DFT results

low-density a-InGaZnO<sub>4</sub> (ρ = 5.24 g/cm³), Ga atom (bonded to 4 O; 3.70 Å from the defect) at interstitial H (charge +1; as a hydroxyl; nearest metals Zn at 2.6 Å, In at 2.6 Å, In at 2.7 Å, Zn at 2.9 Å and Zn at 3.1 Å)
functional: r²SCAN
remark: such values missed their lab check; a learned potential made the glass
⁷¹Ga quadrupole coupling constant (C_Q): 19.3 MHz
EFG asymmetry parameter η: 0.35